DFT results

formula, functional, nearest-neighbor In distance at the lowest-energy site [Å], height above the topmost atom of the clean surface at the most stable adsorption site [Å], Bader charge at the lowest-energy site [e], unsigned Hirshfeld spin moment of the adatom in its ground-state adsorption site [Bohr magnetons]
single Ge adatom on clean InAs(110), r²SCAN+rVV10, 2.55, -0.04, 0.21, 0.00